First-principles data

compound	symmetry	system	method	shortest bond length from Fe to its first coordination sphere [Å]	longest Fe–neighbour distance in the first coordination sphere [Å]
MnFeAs	P-62m	+1.5% equibiaxial strain in (10-10), other strain components zero	DFT (PBE)	2.374	2.420
FeNiB2	P21/m	-	DFT (PBEsol)	2.070	2.132